Calculations on simple hexagonal Si (P6/mmm) with r²SCAN yield a density of 3.116 g/cm³, a mean distance to the nearest neighbour of 2.450 Å, a lattice constant a of 2.656 Å, a lattice constant c of 2.450 Å and a mean distance from the Si site to its 8 nearest neighbours of 2.605 Å. In the lab, Si (phase not stated) shows a density of 2.33 g/cm³ (p+ diffused layer).

With r²SCAN+rVV10, we obtain for Sn3Ta2S6Se4 (P3m1) a density of states within about 0.4 eV of the Fermi level of 0.268 states/eV per atom.

With PET-OMAD-S+D3(BJ) (machine-learned potential), we obtain for gray As (R-3m) (-1% uniaxial strain along [1-100]) (remark: doubtful: it relaxed to a cell whose proportions differ from the given one's by over 8%) a lowest optical phonon at the zone centre (negative if imaginary) of 141.1 cm⁻¹.

With HSE06, we obtain for Co4Ir2MoTi (Amm2) a volume of 12.2 Å³/atom.

Calculations on ZnHgCd4S6 (P3m1) with PET-OMAD-S (machine-learned potential) yield a bulk modulus of 61 GPa.

With r²SCAN, we obtain for IrMoTaTi (F-43m) a lattice constant a of 6.306 Å, a density of 13.70 g/cm³ and a mean distance to the nearest neighbour of 2.730 Å.

With r²SCAN, we obtain for AlIn2GaP3Sb (Pm) (+1.6% biaxial strain in the (001) plane) a volume of 25.7 Å³/atom.

With r²SCAN, we obtain for RhCoTiSi (Cmmm) (under biaxial strain of -1% in the (001) plane) a lattice constant a of 5.435 Å, a lattice constant b of 6.630 Å, a lattice constant c of 11.04 Å, a density of 7.938 g/cm³, a mean distance to the nearest neighbour of 2.535 Å and a shortest distance from Ti to its first shell of neighbours of 2.499 Å.